DFT results

Compound & Symmetry & Functional & Remark & Result \\
\hline
tetragonal KRh2SbP & I4mm & r2SCAN meta-GGA & - & optical absorption per unit volume of a small spherical particle in water between 400 and 700 nm 14 μm²/μm³; optical absorption per unit volume of a small spherical particle in water between 700 and 1350 nm 7.1 μm²/μm³ \\
monoclinic Y8Zn2In & C2/m & r2SCAN meta-GGA & metallic, and in good metals electrons carry most of the heat & bulk/shear modulus ratio 1.68; P-wave velocity V_P 4.12 km s⁻¹; transverse speed of sound 2.37 km s⁻¹; mean acoustic wave velocity 2.63 km s⁻¹; θ_Debye 258 K; theoretical minimum κ_L 0.54 W m-1 K-1 \\